## Al2NP (P3m1)
MACE-MPA-0 (machine-learned potential) results
G_VRH: 54.36 GPa
polycrystalline Young's modulus (Hill): 141.4 GPa
c11: 175.1 GPa
c12: 84.06 GPa
c13: 74.48 GPa
c33: 255.9 GPa

## Ni₂Fe₃ (No. 12)
MACE-MPA-0 (machine-learned potential) results
G_VRH: 60.53 GPa
polycrystalline Young's modulus (Hill): 162.1 GPa
ν_VRH: 0.339
polycrystalline longitudinal sound velocity: 5.516 km s⁻¹
polycrystalline shear wave velocity: 2.722 km s⁻¹
elastic Debye temperature θD: 402.1 K
experimental value: Fe0.60Ni0.40 (alloy, Fm-3m): shear modulus 72 GPa (paramagnetic-state modulus)

## ordered Cd₀.₄Hg₀.₂Zn₀.₄Se₀.₂S₀.₈ (No. 8)
Stillinger-Weber (force field) results
G_VRH: 34.02 GPa
polycrystalline Young's modulus (Hill): 87.76 GPa
maximum zone-centre phonon frequency ω_max of the modelled cell: 434.6 1/cm
formation energy referenced to the Cm phases of Cd₂HgZn₂S₅ and Cd₂HgZn₂Se₅: 6.768 meV per atom

## GaB₃P₄ (No. 215)
WC results
G_VRH: 108.1 GPa
polycrystalline Young's modulus (Hill): 257.6 GPa
c11: 256.9 GPa
c12: 80.61 GPa
c44: 123.8 GPa
ν_VRH: 0.192

## ordered AlP₀.₂₅As₀.₅Sb₀.₂₅ (No. 160)
MACE-MPA-0 (machine-learned potential) results
G_VRH: 32.68 GPa
polycrystalline Young's modulus (Hill): 85.68 GPa
c11: 125.5 GPa
c12: 53.19 GPa
c13: 46.72 GPa
c33: 135.4 GPa

## TaNbTe8 (P422)
GGA-PBE results
G_VRH: 22.06 GPa
polycrystalline Young's modulus (Hill): 54.47 GPa
maximum zone-centre phonon frequency ω_max of the modelled cell: 213.8 1/cm
ν_VRH: 0.235
polycrystalline longitudinal sound velocity: 3.037 km s⁻¹
polycrystalline shear wave velocity: 1.788 km s⁻¹

## L10 PdAg (No. 123)
EAM (force field) results
G_VRH: 39.83 GPa
polycrystalline Young's modulus (Hill): 109.5 GPa
mixing energy relative to Ag and Pd in the Fm3̄m structure: 76.51 meV per atom
ν_VRH: 0.374
polycrystalline longitudinal sound velocity: 4.181 km s⁻¹
polycrystalline shear wave velocity: 1.875 km s⁻¹

## ordered CdSe₀.₂₅S₀.₇₅ (No. 215)
GGA-PBEsol results
G_VRH: 17.14 GPa
polycrystalline Young's modulus (Hill): 46.90 GPa
formation energy referenced to the F4̄3m phases of CdSe and CdS: 4.499 meV per atom
ν_VRH: 0.368
polycrystalline longitudinal sound velocity: 4.031 km s⁻¹
polycrystalline shear wave velocity: 1.840 km s⁻¹

## RuIr3 (Pm-3m)
GGA-PBE results
remark: doubtful
G_VRH: 232.2 GPa
ν_VRH: 0.224
polycrystalline longitudinal sound velocity: 5.761 km s⁻¹
polycrystalline shear wave velocity: 3.437 km s⁻¹
elastic Debye temperature θD: 466.4 K

## InAlO3 (R32)
GGA-PBEsol results
G_VRH: 90.13 GPa
polycrystalline Young's modulus (Hill): 235.2 GPa
c11: 355.2 GPa
c12: 169.9 GPa
c13: 121.2 GPa
c33: 293.6 GPa

## ordered Si₀.₅Ge₂.₅N₄ (No. 82)
PET-OMat-S+D3(BJ) (machine-learned potential) results
G_VRH: 107.5 GPa
polycrystalline Young's modulus (Hill): 273.5 GPa
maximum zone-centre phonon frequency ω_max of the modelled cell: 862.5 1/cm
formation energy referenced to the I4̄3d phases of Ge₃N₄ and Si₃N₄: 3.617 meV per atom
ν_VRH: 0.273
empirically estimated Vickers hardness: 16.23 GPa

## PtCo₂Fe (No. 47)
EAM (force field) results
G_VRH: 47.56 GPa
polycrystalline Young's modulus (Hill): 131.1 GPa
ν_VRH: 0.378
polycrystalline longitudinal sound velocity: 4.325 km s⁻¹
polycrystalline shear wave velocity: 1.915 km s⁻¹
elastic Debye temperature θD: 282.6 K

## VNbN₂ (No. 25)
MACE-MPA-0 (machine-learned potential) results
G_VRH: 122.0 GPa
polycrystalline Young's modulus (Hill): 323.2 GPa
ν_VRH: 0.324

## wurtzite AlAs (No. 186)
GFN1-xTB (tight binding) results
G_VRH: 27.53 GPa
polycrystalline Young's modulus (Hill): 72.69 GPa
c11: 106.5 GPa
c12: 54.30 GPa
c13: 37.79 GPa
c33: 134.4 GPa
experimental value: AlAs (F-43m): shear modulus 44 GPa, Young's modulus 116 GPa

## AlRbGeO₄ (No. 173)
GGA-PBE results
G_VRH: 31.06 GPa
polycrystalline Young's modulus (Hill): 78.83 GPa
c11: 88.95 GPa
c12: 30.18 GPa
c13: 31.87 GPa
c33: 164.4 GPa

## VHf₃O₈ (No. 8)
SevenNet-0 (machine-learned potential) results
G_VRH: 44.70 GPa
polycrystalline Young's modulus (Hill): 121.8 GPa
maximum zone-centre phonon frequency ω_max of the modelled cell: 804.9 1/cm
ν_VRH: 0.363
polycrystalline longitudinal sound velocity: 5.446 km s⁻¹
polycrystalline shear wave velocity: 2.527 km s⁻¹